Computed values

We ran r²SCAN on orthorhombic In2AlP3 in Cmc2_1 and found that its volume is 23.8 Å³ per atom.